Computed values

Calculations on Y₃Mg₂In₄ (C2/m) with DFT (r2SCAN) yield a bare conduction-electron plasma energy Ep of 3.58 eV, a lowest of the three principal unscreened plasma energies of 3.24 eV, a lowest plasmon energy of 12.36 eV, a solar absorptivity of the opaque material of 45 %, a visible light transmittance of a 10 nm film of 25 % and a width of the photon-energy range with hyperbolic dispersion of 0.00 eV.

With DFT (r2SCAN), we obtain for La2ScRh3Ge4 (P-4m2) a bare conduction-electron plasma energy Ep of 3.95 eV, a lowest of the three principal unscreened plasma energies of 2.15 eV, a lowest plasmon energy of 14.95 eV, a Q_LSP (−ε′/ε″) at 633 nm of 0.16, a solar absorptivity of the opaque material of 44 % and a visible light transmittance of a 10 nm film of 34 %.

Calculations on TiTaC (C2/m) with DFT (r2SCAN) yield a bare conduction-electron plasma energy Ep of 4.17 eV, a lowest of the three principal unscreened plasma energies of 3.36 eV, a lowest plasmon energy of 21.56 eV, a solar absorptivity of the opaque material of 51 %, a visible light transmittance of a 10 nm film of 27 % and a width of the photon-energy range with hyperbolic dispersion of 0.00 eV.

Calculations on Ba₂Pd₄InGe (P-3m1) with DFT (r2SCAN) yield a bare conduction-electron plasma energy Ep of 4.77 eV, a lowest of the three principal unscreened plasma energies of 1.02 eV, a lowest plasmon energy of 9.29 eV, a Q_LSP (−ε′/ε″) at 633 nm of 0.24, a solar absorptivity of the opaque material of 41 % and a visible light transmittance of a 10 nm film of 45 %.

Calculations on Zr₂Ta₂Ru (I4/mmm) with DFT (r2SCAN) yield a bare conduction-electron plasma energy Ep of 4.93 eV, a lowest of the three principal unscreened plasma energies of 2.78 eV, a lowest plasmon energy of 19.56 eV, a solar absorptivity of the opaque material of 38 %, a visible light transmittance of a 10 nm film of 19 % and a width of the photon-energy range with hyperbolic dispersion of 0.00 eV.

With DFT (r2SCAN), we obtain for HfNiC (P-62m) a bare conduction-electron plasma energy Ep of 1.69 eV, a lowest of the three principal unscreened plasma energies of 1.34 eV, a lowest plasmon energy of 19.23 eV, a solar absorptivity of the opaque material of 52 %, a visible light transmittance of a 10 nm film of 28 % and a width of the photon-energy range with hyperbolic dispersion of 0.00 eV.

With DFT (r2SCAN), we obtain for La₂Au₃Ga₄Ge (P-4m2) a bare conduction-electron plasma energy Ep of 4.42 eV, a lowest of the three principal unscreened plasma energies of 2.97 eV, a lowest plasmon energy of 12.94 eV, a Q_LSP (−ε′/ε″) at 633 nm of 0.13, a solar absorptivity of the opaque material of 39 % and a visible light transmittance of a 10 nm film of 23 %.

With DFT (r2SCAN), we obtain for Rh₄Pt₂Sn₂B (I4/mmm) a bare conduction-electron plasma energy Ep of 2.58 eV, a lowest of the three principal unscreened plasma energies of 2.33 eV, a lowest plasmon energy of 18.11 eV, a Q_LSP (−ε′/ε″) at 633 nm of 0.08, a solar absorptivity of the opaque material of 39 % and a visible light transmittance of a 10 nm film of 16 %.

With DFT (r2SCAN), we obtain for Ag₆Ga₃Al₂ (R-3m) a bare conduction-electron plasma energy Ep of 7.82 eV, a lowest of the three principal unscreened plasma energies of 6.37 eV, a lowest plasmon energy of 9.80 eV, a Q_LSP (−ε′/ε″) at 633 nm of 1.2, a solar absorptivity of the opaque material of 18 % and a visible light transmittance of a 10 nm film of 20 %.

With DFT (r2SCAN), we obtain for Ni₃Al₁₅Ge₄ (Im-3m) a bare conduction-electron plasma energy Ep of 2.34 eV, a lowest plasmon energy of 16.57 eV, a solar absorptivity of the opaque material of 36 %, a visible light transmittance of a 10 nm film of 11 % and an average interband ε₂ between 800 and 2500 nm of 46.

Calculations on Ti₂Mo₃Si₃ (Ibam) with DFT (r2SCAN) yield a bare conduction-electron plasma energy Ep of 2.34 eV, a lowest of the three principal unscreened plasma energies of 2.21 eV, a lowest plasmon energy of 20.95 eV, a Q_LSP (−ε′/ε″) at 633 nm of 0.06, a solar absorptivity of the opaque material of 41 % and a visible light transmittance of a 10 nm film of 21 %.

Calculations on Ta3AlN (Cmcm) with DFT (r2SCAN) yield a bare conduction-electron plasma energy Ep of 4.33 eV, a lowest of the three principal unscreened plasma energies of 3.38 eV, a lowest plasmon energy of 21.20 eV, a solar absorptivity of the opaque material of 43 %, a visible light transmittance of a 10 nm film of 20 % and a width of the photon-energy range with hyperbolic dispersion of 0.00 eV.